Simulation summary

strained cells' levels (r²SCAN, without spin-orbit coupling) run on SnGe4Te4Se (R3m) finished: holes' deformation potential = 3.7 eV
strained cells' levels (r²SCAN, without spin-orbit coupling) run on BiS2 (bismuth disulfide) (C2/m) finished: holes' deformation potential = 1.7 eV